Relaxed structures from a DFT study of interstitial H near the interface of SiO2 on GaN(1-100)

They can include metastable forms and reference structures, such as a clean host or a free molecule. Learned potentials proposed many of the starting structures, and made any amorphous part.

A periodic cell (Ga80H5N80O70Si35, net moment 1 μB), relaxed in r2SCAN:
270
Lattice="12.7344 0 0 0 10.3688 0 -0.7418 0.9081 25.2844" pbc="T T T"
N 10.894 4.714 0.404
Ga 10.905 2.74 0.59
N 4.576 4.848 0.625
Ga 10.932 7.945 0.647
Ga 1.392 8.051 0.607
N 10.85 9.9 0.641
N 1.465 10.041 0.59
Ga 1.405 2.803 0.68
N 7.714 4.621 0.691
N 1.397 4.756 0.662
Ga 7.738 8.024 0.689
Ga 4.595 2.89 0.801
Ga 4.55 8.068 0.8
N 4.623 10.023 0.82
Ga 7.733 2.708 0.943
N 7.699 9.992 0.897
Ga 12.521 0.246 1.493
Ga 9.339 5.371 1.543
Ga 12.483 5.431 1.467
N 12.512 2.196 1.566
Ga 2.967 5.487 1.593
N 9.341 7.319 1.617
N 12.548 7.384 1.581
Ga 9.346 0.22 1.722
Ga 2.986 0.289 1.689
N 2.982 2.24 1.677
N 9.406 2.164 1.721
Ga 6.171 5.434 1.655
N 2.921 7.429 1.667
N 6.16 7.377 1.679
Ga 6.149 0.274 1.835
N 6.113 2.213 1.829
N 12.503 4.791 3.342
Ga 12.509 2.829 3.41
N 2.97 4.816 3.43
N 9.346 4.78 3.413
Ga 12.529 8.013 3.42
N 12.527 9.977 3.368
Ga 9.371 2.828 3.519
Ga 2.966 2.86 3.5
N 6.152 4.807 3.491
Ga 2.94 8.031 3.499
Ga 6.157 8.005 3.519
Ga 9.348 7.976 3.459
N 9.35 9.934 3.521
N 2.965 9.987 3.495
Ga 6.148 2.858 3.606
N 6.148 9.954 3.606
Ga 1.35 5.434 4.335
Ga 10.944 5.424 4.341
Ga 10.962 0.228 4.376
Ga 1.351 0.254 4.367
N 1.355 2.21 4.374
N 7.774 2.192 4.445
N 10.961 2.185 4.407
Ga 4.546 5.448 4.399
Ga 7.768 5.427 4.388
N 1.354 7.385 4.408
N 4.539 7.393 4.42
N 7.762 7.371 4.415
N 10.954 7.373 4.381
Ga 7.769 0.233 4.452
Ga 4.539 0.253 4.455
N 4.535 2.207 4.455
Ga 1.359 2.84 6.212
Ga 10.937 2.833 6.232
N 1.361 4.795 6.189
N 4.557 4.799 6.239
N 7.759 4.789 6.231
N 10.932 4.789 6.197
Ga 1.367 8.022 6.245
Ga 10.949 8.012 6.225
N 1.365 9.977 6.21
N 10.947 9.966 6.22
Ga 4.55 2.847 6.271
Ga 7.764 2.836 6.269
Ga 4.545 8.022 6.263
Ga 7.755 8.014 6.253
N 4.544 9.972 6.273
N 7.756 9.965 6.276
N 2.947 2.198 7.146
Ga 2.947 5.438 7.133
Ga 6.162 5.432 7.148
Ga 12.514 5.431 7.14
N 6.159 2.2 7.167
N 9.354 2.196 7.184
N 12.517 2.195 7.154
Ga 9.353 5.425 7.15
N -0.206 7.381 7.193
N 2.951 7.389 7.199
N 6.147 7.382 7.168
N 9.361 7.376 7.156
Ga -0.21 10.609 7.151
Ga 2.945 10.612 7.157
Ga 6.148 10.611 7.16
Ga 9.36 10.609 7.155
Ga -0.231 2.839 8.974
Ga 2.956 2.842 8.961
Ga 6.163 2.844 8.991
Ga 9.337 2.838 9.018
N -0.228 4.794 8.992
N 2.951 4.798 8.975
N 6.167 4.797 8.998
N 9.347 4.788 9.001
Ga -0.191 8.02 9.04
Ga 6.143 8.021 9.003
Ga 9.363 8.02 8.983
N -0.21 9.97 8.991
N 2.953 9.973 8.993
N 6.143 9.971 8.99
N 9.347 9.976 8.994
Ga 2.953 8.027 9.052
N 1.366 2.18 9.863
N 4.559 2.189 9.873
N 10.929 2.204 9.945
Ga 4.557 5.449 9.865
Ga 7.765 5.413 9.937
Ga 10.923 5.419 9.945
Ga 1.361 5.461 9.894
N 7.761 7.365 9.874
Ga 1.374 10.585 9.926
Ga 4.547 10.596 9.903
Ga 7.735 10.629 9.877
Ga 10.941 10.614 9.905
N 7.735 2.216 9.963
N 4.549 7.397 9.99
N 10.946 7.371 9.95
N 1.391 7.403 10.069
Ga 1.353 2.875 11.625
Ga 4.561 2.854 11.656
N 1.355 4.836 11.727
N 4.559 4.81 11.691
Ga 7.775 8.042 11.654
N 4.531 9.975 11.74
N 7.717 9.988 11.687
N 10.944 9.962 11.729
Ga 7.712 2.844 11.814
Ga 10.928 2.854 11.77
N 7.78 4.786 11.815
N 10.9 4.802 11.81
Ga 4.579 8.036 11.847
Ga 10.947 8.013 11.764
N 1.385 9.951 11.768
Ga 1.392 8.023 11.984
N 2.941 2.27 12.538
N -0.171 2.155 12.627
Ga 2.977 5.471 12.561
N 6.251 7.351 12.643
Ga 9.323 10.594 12.597
N 6.077 2.155 12.745
N 9.331 2.158 12.653
Ga -0.232 5.385 12.745
Ga 6.15 5.397 12.66
N 9.323 7.432 12.67
Ga -0.213 10.549 12.696
Ga 2.959 10.609 12.712
Ga 6.137 10.556 12.677
Ga 9.34 5.45 12.818
N -0.25 7.334 12.906
N 3.125 7.359 13.167
H 9.363 2.436 13.636
Si 0.006 2.774 14.247
Si 2.873 2.775 14.178
O 5.917 4.44 14.204
O 2.84 4.452 14.177
O 6.086 9.562 14.217
O 9.183 9.794 14.204
H 2.912 10.366 14.213
Si 5.753 2.858 14.336
O -0.149 4.364 14.268
Si 6.395 7.994 14.283
Si 9.238 8.198 14.272
O -0.209 9.626 14.284
Si 12.164 8.083 14.509
O 9.472 5.025 14.597
O 1.481 2.317 14.824
O 4.257 2.403 14.874
Si 3.668 7.478 14.899
O 7.85 7.628 14.918
H 2.826 5.022 15.007
O 5.248 7.12 15.024
O 10.624 7.768 14.966
O 11.62 1.947 15.061
O 6.659 2.167 15.443
O 0.206 7.363 15.731
O 3.602 8.885 15.719
O 2.946 6.318 15.849
Si 9.358 4.718 16.171
O 7.896 4.142 16.52
Si 11.354 2.297 16.614
O 10.386 3.557 16.638
Si 7.264 2.709 16.835
O 8.238 1.482 17.146
O 9.6 5.896 17.246
O 0.037 2.694 17.272
Si 3.889 9.15 17.315
O 10.764 1.031 17.422
Si 0.115 7.564 17.352
Si 2.817 6.369 17.517
O 0.421 9.139 17.555
O 2.802 10.287 17.699
O 1.265 6.55 17.9
O 3.649 7.672 17.965
O 5.293 9.605 17.999
O 6.282 2.956 18.078
Si 9.347 1.085 18.21
O 3.433 5.043 18.182
O 11.508 7.26 18.173
Si 1.428 9.961 18.5
Si 10.13 6.539 18.624
Si 0.422 2.474 18.826
O 9.007 10.039 18.827
O 0.78 0.928 19.087
O 1.657 3.411 19.125
O 8.967 7.526 19.143
O 9.399 2.257 19.328
O 4.162 2.768 19.43
Si 3.109 3.976 19.382
Si 5.755 2.54 19.541
Si 5.637 9.828 19.603
O 1.824 8.953 19.672
O 6.073 0.995 19.834
O 11.942 2.933 19.761
O 10.444 5.596 19.926
Si 8.555 8.899 19.86
O 6.935 8.949 20.054
Si 10.582 2.396 20.432
O 4.301 9.551 20.501
O 6.412 3.399 20.75
O 3.112 4.656 20.833
Si 2.912 8.754 20.836
O 10.874 0.905 20.944
O 3.317 7.212 20.894
O 8.165 5.335 21.14
O 5.471 5.794 21.207
O 9.417 9.094 21.233
Si 9.767 5.087 21.323
O 10.086 3.502 21.49
Si 6.699 4.781 21.542
Si 3.878 5.871 21.537
O 12.06 8.991 21.771
Si 10.711 9.911 21.801
O 2.064 9.144 22.139
O 10.352 5.78 22.696
Si 0.583 9.295 22.79
O 3.475 5.8 23.11
O 0.325 10.885 23.099
O 6.707 4.679 23.161
O 10.539 10.44 23.31
O 2.635 0.902 23.834
O 8.215 11.054 23.814
O 8.27 6.611 23.926
O 5.432 11.088 23.877
Si 9.877 6.478 24.096
O 5.63 6.82 24.107
Si 6.902 5.859 24.247
O 0.55 8.435 24.151
Si 9.746 1.048 24.286
Si 1.1 1.299 24.255
O 10.092 2.613 24.356
O 0.79 2.862 24.356
Si 4.04 6.633 24.368
O 10.434 7.942 24.356
Si 6.865 1.181 24.541
Si 4.034 1.315 24.497
O 4.079 2.912 24.537
O 3.483 8.117 24.509
H 7.038 8.734 24.464
O 6.959 2.754 24.66
H 0.687 6.005 24.981

A periodic cell (Ga80H5N80O70Si35, net moment 1 μB), relaxed in r2SCAN:
270
Lattice="12.7344 0 0 0 10.3688 0 -0.7418 0.9081 25.2844" pbc="T T T"
N 10.893 4.71 0.404
Ga 10.906 2.736 0.591
N 4.573 4.847 0.611
Ga 10.931 7.941 0.65
Ga 1.393 8.046 0.608
N 10.851 9.896 0.636
N 1.466 10.035 0.588
Ga 1.405 2.797 0.679
N 7.712 4.617 0.687
N 1.396 4.75 0.66
Ga 7.74 8.021 0.688
Ga 4.594 2.886 0.797
Ga 4.55 8.067 0.802
N 4.624 10.021 0.818
Ga 7.734 2.704 0.942
N 7.699 9.992 0.893
Ga 12.522 0.24 1.494
Ga 9.338 5.367 1.546
Ga 12.484 5.425 1.47
N 12.512 2.19 1.564
Ga 2.967 5.481 1.591
N 9.342 7.315 1.618
N 12.548 7.379 1.579
Ga 9.347 0.215 1.723
Ga 2.987 0.285 1.691
N 2.983 2.236 1.675
N 9.407 2.159 1.719
Ga 6.168 5.43 1.651
N 2.922 7.423 1.665
N 6.161 7.374 1.675
Ga 6.149 0.27 1.835
N 6.113 2.21 1.825
N 12.506 4.784 3.341
Ga 12.512 2.822 3.411
N 2.974 4.809 3.426
N 9.348 4.773 3.411
Ga 12.532 8.006 3.421
N 12.529 9.97 3.367
Ga 9.374 2.821 3.52
Ga 2.969 2.854 3.5
N 6.154 4.801 3.486
Ga 2.943 8.024 3.5
Ga 6.16 7.999 3.519
Ga 9.351 7.97 3.462
N 9.352 9.927 3.52
N 2.968 9.981 3.494
Ga 6.15 2.852 3.605
N 6.151 9.948 3.605
Ga 1.354 5.426 4.335
Ga 10.947 5.417 4.342
Ga 1.354 0.247 4.368
Ga 10.965 0.221 4.378
N 1.358 2.203 4.373
N 7.776 2.184 4.443
N 10.964 2.177 4.406
Ga 4.549 5.441 4.398
Ga 7.769 5.42 4.388
N 1.357 7.378 4.407
N 4.543 7.386 4.419
N 7.764 7.364 4.415
N 10.957 7.366 4.382
Ga 4.542 0.245 4.457
Ga 7.772 0.226 4.454
N 4.539 2.199 4.453
Ga 1.365 2.831 6.213
Ga 10.942 2.824 6.234
N 1.367 4.786 6.188
N 4.562 4.791 6.236
N 7.763 4.78 6.229
N 10.938 4.78 6.195
Ga 1.372 8.013 6.246
Ga 10.955 8.003 6.228
N 1.37 9.969 6.211
N 10.951 9.957 6.222
Ga 4.556 2.838 6.271
Ga 7.768 2.826 6.269
Ga 4.551 8.013 6.264
Ga 7.759 8.005 6.255
N 4.551 9.963 6.274
N 7.762 9.956 6.278
N 2.952 2.189 7.144
Ga 2.954 5.428 7.133
Ga 6.167 5.422 7.149
Ga 9.358 5.414 7.148
Ga 12.52 5.42 7.14
N 6.165 2.189 7.167
N 9.359 2.185 7.184
N 12.522 2.185 7.154
N -0.2 7.372 7.197
N 2.956 7.379 7.198
N 6.153 7.372 7.171
N 9.365 7.366 7.158
Ga -0.206 10.6 7.153
Ga 2.951 10.604 7.159
Ga 6.154 10.601 7.165
Ga 9.365 10.598 7.16
Ga -0.222 2.829 8.977
Ga 2.964 2.832 8.962
Ga 6.17 2.833 8.993
Ga 9.344 2.824 9.02
N -0.218 4.785 8.99
N 2.96 4.788 8.972
N 6.175 4.786 8.996
N 9.354 4.775 8.997
Ga -0.18 8.011 9.043
Ga 2.963 8.019 9.05
Ga 6.15 8.009 9.008
Ga 9.367 8.009 8.984
N -0.205 9.959 8.993
N 2.961 9.964 8.995
N 6.151 9.959 8.995
N 9.356 9.963 9.001
N 1.373 2.172 9.861
N 4.567 2.178 9.87
N 10.936 2.191 9.947
Ga 1.374 5.449 9.897
Ga 4.562 5.435 9.872
Ga 7.772 5.398 9.934
Ga 10.931 5.402 9.939
N 7.769 7.352 9.883
Ga 1.381 10.579 9.926
Ga 4.555 10.588 9.91
Ga 7.742 10.614 9.887
Ga 10.949 10.602 9.911
N 7.744 2.2 9.963
N 4.556 7.385 9.988
N 10.954 7.357 9.951
N 1.401 7.394 10.072
Ga 1.382 2.867 11.629
Ga 4.558 2.841 11.66
N 1.366 4.831 11.719
N 4.567 4.8 11.686
Ga 7.776 8.023 11.667
N 10.957 9.95 11.748
N 4.537 9.96 11.744
N 7.727 9.968 11.701
Ga 7.716 2.824 11.816
Ga 10.938 2.837 11.774
N 7.793 4.768 11.807
N 10.905 4.786 11.804
Ga 4.585 8.024 11.841
Ga 10.943 8.004 11.752
N 1.389 9.94 11.764
Ga 1.427 8.017 11.975
N 2.953 2.244 12.536
N -0.158 2.154 12.629
Ga 2.991 5.416 12.647
N 6.253 7.321 12.649
Ga 9.328 10.575 12.614
N 6.089 2.135 12.736
N 9.34 2.14 12.66
Ga -0.216 5.346 12.723
Ga 6.152 5.365 12.653
N 9.337 7.413 12.689
Ga 6.137 10.538 12.686
Ga -0.19 10.555 12.693
Ga 2.965 10.626 12.719
Ga 9.346 5.426 12.808
N -0.233 7.308 12.913
N 3.11 7.382 13.135
H 9.369 2.422 13.642
Si 2.897 2.888 14.172
O 5.998 4.412 14.201
O 2.887 4.483 14.183
O 6.1 9.521 14.22
O 9.209 9.76 14.224
H 2.864 10.311 14.2
Si 0.042 2.777 14.251
Si 5.758 2.839 14.33
O -0.174 4.367 14.273
Si 6.378 7.948 14.29
Si 9.234 8.165 14.289
O -0.179 9.605 14.303
Si 12.13 8.084 14.44
O 9.495 5.055 14.603
O 1.512 2.328 14.805
O 4.27 2.377 14.842
Si 3.64 7.528 14.861
O 7.843 7.593 14.933
O 5.197 7.077 15.014
O 10.645 7.756 15.006
O 11.654 1.939 15.065
O 6.672 2.139 15.434
H 1.107 6.893 15.621
O 3.692 8.953 15.68
O 2.69 6.573 15.842
O 0.198 7.313 15.772
Si 9.364 4.715 16.163
O 7.906 4.136 16.506
Si 11.375 2.309 16.607
O 10.393 3.558 16.631
Si 7.283 2.695 16.811
O 8.277 1.481 17.122
O 0.046 2.744 17.265
O 9.612 5.892 17.253
Si 3.917 9.209 17.275
O 10.801 1.046 17.436
Si 2.789 6.458 17.506
Si 0.072 7.634 17.507
O 0.403 9.197 17.539
O 2.799 10.325 17.647
O 1.233 6.62 17.968
O 3.648 7.74 17.951
O 5.298 9.667 17.999
O 6.32 2.946 18.066
O 3.402 5.116 18.126
Si 9.369 1.081 18.2
O 11.433 7.336 18.215
Si 1.447 10.03 18.477
Si 10.067 6.538 18.649
Si 0.425 2.538 18.819
O 9.031 10.021 18.795
O 0.817 0.995 19.071
O 1.63 3.51 19.135
O 8.896 7.514 19.155
O 9.394 2.24 19.332
O 4.141 2.805 19.311
Si 3.111 4.032 19.327
Si 5.729 2.576 19.51
O 1.81 9.002 19.641
Si 5.62 9.873 19.608
O 11.93 2.957 19.752
O 6.028 1.041 19.866
O 10.431 5.608 19.937
Si 8.539 8.918 19.854
O 6.925 9.005 20.055
Si 10.583 2.394 20.429
O 4.282 9.569 20.491
O 6.34 3.464 20.719
O 3.191 4.673 20.791
O 3.282 7.223 20.836
Si 2.894 8.771 20.813
O 10.898 0.905 20.932
O 8.164 5.331 21.144
O 5.495 5.889 21.208
O 9.416 9.106 21.215
Si 9.761 5.082 21.338
O 10.083 3.498 21.487
Si 6.679 4.819 21.535
Si 3.895 5.916 21.511
O 12.054 8.986 21.766
Si 10.712 9.916 21.795
O 2.047 9.137 22.119
O 10.357 5.774 22.701
Si 0.575 9.291 22.791
O 3.477 5.838 23.077
O 0.323 10.88 23.098
O 6.676 4.685 23.151
O 10.534 10.445 23.299
O 2.635 0.893 23.828
O 8.213 11.055 23.81
O 8.268 6.591 23.913
O 5.432 11.088 23.874
Si 9.874 6.472 24.102
O 5.63 6.828 24.11
O 0.547 8.43 24.148
Si 6.894 5.856 24.246
Si 9.744 1.047 24.286
Si 1.101 1.292 24.255
O 10.091 2.612 24.353
O 0.791 2.856 24.354
Si 4.038 6.642 24.36
O 10.423 7.942 24.352
Si 6.864 1.182 24.539
Si 4.033 1.311 24.495
O 4.072 2.908 24.531
O 3.481 8.125 24.504
H 7.052 8.731 24.464
O 6.96 2.756 24.654
H 0.685 6 24.979

A periodic cell (Ga80H5N80O70Si35, charge -1), relaxed in r2SCAN:
270
Lattice="12.7344 0 0 0 10.3688 0 -0.7418 0.9081 25.2844" pbc="T T T"
N 10.886 4.688 0.394
Ga 10.906 2.719 0.58
N 4.57 4.823 0.639
Ga 10.934 7.929 0.629
Ga 1.391 8.053 0.581
N 1.46 10.047 0.595
Ga 1.406 2.802 0.7
N 7.703 4.603 0.675
N 1.396 4.752 0.665
Ga 7.733 8.007 0.679
N 10.848 9.885 0.653
Ga 4.593 2.873 0.812
Ga 4.545 8.037 0.769
N 4.621 9.999 0.816
Ga 7.73 2.694 0.943
N 7.698 9.975 0.894
Ga 12.519 0.24 1.498
Ga 9.333 5.356 1.524
Ga 12.476 5.425 1.455
N 12.509 2.19 1.572
Ga 6.169 5.42 1.643
Ga 2.966 5.483 1.593
N 9.34 7.307 1.606
N 12.551 7.379 1.569
Ga 9.345 0.208 1.721
Ga 2.987 0.277 1.688
N 2.983 2.228 1.688
N 9.406 2.152 1.717
N 2.916 7.426 1.656
N 6.153 7.363 1.669
Ga 6.147 0.255 1.831
N 6.114 2.195 1.835
N 12.508 4.793 3.335
Ga 12.513 2.83 3.413
N 2.974 4.815 3.429
N 9.352 4.777 3.4
Ga 12.536 8.011 3.411
N 12.533 9.976 3.371
Ga 9.379 2.825 3.514
Ga 2.972 2.858 3.507
N 6.159 4.801 3.483
Ga 2.945 8.029 3.491
Ga 6.16 7.999 3.512
Ga 9.355 7.972 3.451
N 9.356 9.93 3.521
N 2.971 9.985 3.496
Ga 6.156 2.852 3.607
N 6.154 9.948 3.605
Ga 1.355 5.437 4.335
Ga 10.95 5.426 4.336
Ga 10.968 0.229 4.38
Ga 1.357 0.257 4.372
N 1.36 2.214 4.377
N 7.784 2.191 4.441
N 10.967 2.187 4.407
Ga 4.554 5.448 4.395
Ga 7.775 5.426 4.381
N 1.359 7.388 4.401
N 4.543 7.393 4.413
N 7.767 7.371 4.407
N 10.961 7.376 4.375
Ga 7.777 0.232 4.452
Ga 4.545 0.253 4.457
N 4.543 2.207 4.456
Ga 1.371 2.848 6.222
Ga 10.953 2.841 6.238
N 1.373 4.804 6.183
N 4.572 4.806 6.228
N 7.773 4.795 6.218
N 10.947 4.798 6.186
Ga 1.378 8.031 6.245
Ga 10.965 8.02 6.227
N 1.376 9.987 6.209
N 10.963 9.974 6.218
Ga 7.782 2.841 6.269
Ga 4.563 2.852 6.276
Ga 4.555 8.029 6.262
Ga 7.769 8.02 6.252
N 4.555 9.979 6.27
N 7.773 9.971 6.271
N 2.961 2.21 7.144
Ga -0.208 5.441 7.144
Ga 2.964 5.447 7.131
Ga 6.178 5.439 7.146
Ga 9.367 5.434 7.147
N 9.375 7.386 7.148
N -0.204 2.208 7.156
N 6.177 2.207 7.155
N 9.37 2.205 7.181
N -0.192 7.394 7.194
N 2.961 7.4 7.191
N 6.159 7.39 7.157
Ga -0.197 10.621 7.165
Ga 2.956 10.625 7.166
Ga 6.164 10.619 7.161
Ga 9.378 10.618 7.162
Ga 9.37 2.849 9.032
Ga -0.207 2.854 8.996
Ga 2.972 2.853 8.977
Ga 6.189 2.855 8.989
N -0.208 4.814 8.98
N 2.977 4.812 8.954
N 6.189 4.808 8.98
N 9.365 4.8 8.98
Ga 6.158 8.03 9.004
Ga 9.387 8.035 8.988
N -0.191 9.987 8.991
N 2.966 9.991 8.99
N 6.165 9.979 8.977
N 9.375 9.989 8.99
Ga -0.169 8.04 9.056
Ga 2.966 8.046 9.056
N 1.388 2.204 9.867
N 4.59 2.202 9.853
N 7.761 2.225 9.945
Ga 7.787 5.421 9.935
Ga 10.936 5.434 9.945
Ga 1.393 5.479 9.891
Ga 4.577 5.455 9.873
N 7.779 7.374 9.854
N 10.965 7.392 9.948
Ga 4.568 10.611 9.903
Ga 7.758 10.638 9.879
Ga 10.967 10.636 9.933
N 10.954 2.224 9.952
N 4.563 7.405 9.968
Ga 1.388 10.612 9.954
N 1.411 7.427 10.066
Ga 7.794 8.045 11.648
Ga 1.378 2.89 11.677
Ga 4.587 2.861 11.659
N 4.591 4.819 11.673
N 1.401 4.863 11.683
N 4.557 9.97 11.713
N 7.748 9.991 11.672
N 10.979 9.988 11.746
Ga 7.749 2.85 11.815
Ga 11.005 2.868 11.828
N 7.806 4.792 11.787
N 10.908 4.823 11.778
Ga 4.588 8.039 11.84
Ga 10.977 8.042 11.781
N 1.389 9.976 11.773
Ga 1.412 8.061 12.017
N 2.995 2.241 12.493
N 9.362 2.171 12.642
Ga 2.997 5.424 12.645
N 6.263 7.345 12.606
N 9.337 7.424 12.649
Ga 9.356 10.611 12.61
N 6.13 2.149 12.717
N -0.118 2.237 12.669
Ga -0.191 5.408 12.679
Ga 6.172 5.386 12.656
Ga 2.981 10.64 12.707
Ga 6.157 10.556 12.66
Ga 9.365 5.437 12.828
Ga -0.187 10.665 12.766
N -0.227 7.357 12.893
N 3.11 7.387 13.091
H 9.402 2.434 13.63
Si 2.931 2.854 14.146
O 2.934 4.445 14.138
O 6.05 4.412 14.191
O -0.171 4.464 14.181
O 6.095 9.547 14.186
O 9.145 9.773 14.185
H 2.96 10.285 14.178
Si 5.81 2.837 14.33
Si 6.378 7.975 14.255
Si 9.225 8.183 14.255
O -0.185 9.629 14.273
Si 0.035 2.888 14.511
Si 12.167 8.101 14.509
O 9.379 4.959 14.597
O 1.569 2.254 14.738
O 4.322 2.358 14.806
O 11.534 1.82 14.86
O 5.205 7.095 14.943
Si 3.623 7.491 14.865
O 7.834 7.6 14.889
O 10.621 7.754 14.927
O 6.729 2.151 15.444
O 3.651 8.919 15.68
O 2.822 6.45 15.803
O 0.18 7.469 15.785
H -0.008 3.283 16.01
Si 9.399 4.644 16.184
Si 11.361 2.209 16.452
O 10.543 3.603 16.611
O 7.997 4 16.666
O 10.287 1.017 16.863
Si 7.139 2.684 16.916
O 9.567 5.893 17.206
Si 3.885 9.128 17.285
Si 2.763 6.401 17.432
Si 0.079 7.624 17.403
O 7.819 1.399 17.581
O -0.289 1.921 17.64
O 0.347 9.194 17.726
O 2.778 10.227 17.728
O 1.235 6.608 17.921
O 3.673 7.648 17.932
O 5.986 3.1 17.976
O 5.29 9.607 17.956
Si 9.294 1.075 18.102
O 3.358 5.059 18.101
O 11.453 7.281 18.177
Si 10.074 6.548 18.581
Si 1.474 9.894 18.636
O 1.597 3.344 18.873
O 9.218 10.052 18.879
Si 0.433 2.257 19.012
O 9.699 2.279 19.121
O 8.902 7.535 19.097
Si 2.951 4.055 19.311
O 1.041 0.825 19.481
Si 5.646 2.635 19.488
Si 5.626 9.897 19.539
O 4.074 2.948 19.631
O 5.943 1.086 19.744
O 1.915 8.757 19.68
Si 8.585 8.929 19.827
O 10.383 5.608 19.895
O 6.97 9.091 19.998
O 12.13 2.851 20.096
Si 10.622 2.391 20.435
O 4.321 9.602 20.48
O 6.516 3.372 20.658
O 2.78 4.864 20.71
Si 2.97 8.789 20.885
O 10.716 0.913 21.043
O 8.097 5.408 21.127
O 5.326 5.582 21.189
O 3.473 7.321 21.202
O 9.403 9.015 21.25
Si 9.694 5.094 21.273
O 9.959 3.5 21.408
Si 6.67 4.735 21.504
Si 3.761 5.812 21.559
O 12.059 9.029 21.748
Si 10.664 9.879 21.818
O 2.057 9.296 22.109
O 10.304 5.744 22.672
Si 0.576 9.363 22.759
O 6.723 4.642 23.132
O 0.281 10.94 23.112
O 3.419 5.644 23.154
O 10.523 10.342 23.362
O 2.62 0.914 23.848
O 8.215 11.041 23.817
O 8.25 6.605 23.938
O 5.427 11.075 23.879
Si 9.859 6.446 24.074
O 5.595 6.756 24.068
O 0.56 8.483 24.116
Si 6.888 5.823 24.218
Si 9.752 1.015 24.287
Si 1.087 1.321 24.26
Si 4.008 6.559 24.348
O 10.114 2.578 24.351
O 0.798 2.887 24.372
O 10.447 7.893 24.358
Si 6.863 1.167 24.538
Si 4.03 1.304 24.498
O 4.092 2.898 24.55
O 3.456 8.048 24.496
H 6.999 8.706 24.456
O 6.961 2.739 24.663
H 0.692 5.981 24.978
